Simulation summary

[hybrid DFT (HSE06)] BaP3 in C2/m, Sn_P (3-fold site), on 1 of 24 sublattice sites (remark: doubtful: it includes the strain energy of another functional's geometry): ΔE_sub = 1.44 eV
[DFT (r2SCAN)] ordered Hf1.5Zr0.5N in C2/m, F_N (next to 4 Hf and 2 Zr), on 1 of 12 sublattice sites: ΔE_sub = 0.20 eV
[DFT (r2SCAN)] La3Cu2Al3 in P21/m, Zn substituting for Al (9-fold site), 1 in 12: ΔE_sub = 0.21 eV
[TM] GeSi8C in R3m, Pb substituting for Si (site 1 of 8), 1 in 32 (remark: doubtful: it includes the strain energy of another functional's geometry): ΔE_sub = 2.03 eV
[DFT (r2SCAN)] ScInAl2N4 in Pmm2, Zn_Al (site 1 of 2), on 1 of 8 sublattice sites: ΔE_sub = 3.88 eV
[MACE-MPA-0 (machine-learned potential)] phi-AgIn2 in I4/mcm, Al substituting for In, 1 in 16: ΔE_sub = 0.33 eV
[BEEF-vdW] SrN (strontium mononitride) in C2/m, P_N (6-fold site), on 1 of 16 sublattice sites (remark: doubtful: it includes the strain energy of another functional's geometry): ΔE_sub = -0.36 eV
[DFT (r2SCAN)] Ti3AlC in R-3m, Cd_Al, on 1 of 7 sublattice sites: ΔE_sub = 0.57 eV
[DFT-PBEsol] GaAl2BAs4 in R3m, Si_Ga, on 1 of 4 sublattice sites (remark: doubtful): ΔE_sub = 1.05 eV
[hybrid DFT (HSE06)] V3B2 in P4/mbm, La_V (12-fold site), on 1 of 18 sublattice sites (remark: doubtful: it includes the strain energy of another functional's geometry): ΔE_sub = 7.40 eV
[r2SCAN+SOC] Sr2Rh4AgSb3 in P-4m2, Au_Rh (site 1 of 3), on 1 of 16 sublattice sites (remark: doubtful: it includes the strain energy of another functional's geometry): ΔE_sub = 0.91 eV
[DFT (LDA)] α-bismuth(III) selenide, Cl_Se (6-fold site), on 1 of 21 sublattice sites (remark: doubtful: it includes the strain energy of another functional's geometry): ΔE_sub = -0.49 eV
[PET-MAD-S 1.6 (machine-learned potential)] cubic Laves phase lanthanum dialuminide, Ga_Al, on 1 of 16 sublattice sites: ΔE_sub = -0.18 eV
[hybrid DFT (HSE06)] IrWO5 in Amm2, N_O (next to 2 Ir and 1 W), on 1 of 20 sublattice sites (remark: doubtful): ΔE_sub = 2.83 eV
[optB88-vdW] gamma-Nb4N3 in I4/mmm, Al substituting for Nb (5-fold site), 1 in 20 (remark: doubtful: it includes the strain energy of another functional's geometry): ΔE_sub = 0.73 eV
[DFT (LDA)] Bi3InS6 in Cm, Se_S (site 3 of 6), on 1 of 18 sublattice sites (remark: doubtful: it includes the strain energy of another functional's geometry): ΔE_sub = 0.10 eV